uncovered (111) face of palladium, surface Pd atom (bonded to 9 Pd, and to N of the adsorbate; 0.1 Å above the adsorbate-free surface's top heavy atom; one of 2 alike) beside the adsorbed product of the step SiMe3(NMe2) → SiMe3* + NMe2*, adsorbate coverage of 0.95 per nm² / PBEsol ΔSCF on r2SCAN+rVV10 geometries (remark: its lab check passed, but had no case like this; the product may have lower forms) / EB(Pd 3d5/2) (EF = 0, calibrated to one experimental line) 335.46 eV / palladium 3d5/2 core-electron binding energy shift (ΔCEBE) from the same level in the substrate 0.38 eV